Calculated properties

RhNi2Pt2 [C2/m]; SCAN+rVV10 (remark: doubtful: it includes the strain energy of another functional's geometry); formation energy per atom -0.10 eV atom⁻¹
Ruddlesden–Popper Sr3V2O7; DFT (PBEsol) (remark: doubtful); formation energy per atom -2.90 eV atom⁻¹
TiIn7 [Fm-3m]; hybrid DFT (HSE06); formation energy per atom 0.08 eV atom⁻¹
Cs4Na2SbP [P-6m2]; DFT (PBEsol); formation energy per atom -0.33 eV atom⁻¹
V4C2InSn [P-6m2]; AM05 (remark: doubtful: it includes the strain energy of another functional's geometry); formation energy per atom -0.41 eV atom⁻¹
Ti2Se3Te [R3m]; hybrid DFT (HSE06) (remark: doubtful: it includes the strain energy of another functional's geometry); formation energy per atom -1.04 eV atom⁻¹
Ag5Si [P-62m]; DFT (PBEsol); formation energy per atom 0.07 eV atom⁻¹
CaLaZn [I4mm]; vdW-DF-cx; formation energy per atom -0.13 eV atom⁻¹
C4GeSi7 [P3m1]; DFT (PBEsol); formation energy per atom 0.68 eV atom⁻¹
MgZn3Se4 [C2/m]; optPBE-vdW; formation energy per atom -0.65 eV atom⁻¹
Cu3BiTe4 [I-42m]; OFR2 (remark: doubtful: it includes the strain energy of another functional's geometry); formation energy per atom -0.07 eV atom⁻¹
BeHgSi2As4 [I-4]; DFT (r2SCAN); formation energy per atom -0.13 eV atom⁻¹